Calculated properties

When Ni at the Pt position in trigonal intermetallic Zr3Pt2AuAl3 (P31m) (1 in 6) is calculated with mBEEF (remark: doubtful: it includes the strain energy of another functional's geometry), the energy of substitution is 1.64 eV.

When tetragonal In2SiS (P-4m2) is calculated with r2SCAN meta-GGA, the average volume per atom is 27.2 Å³ per atom.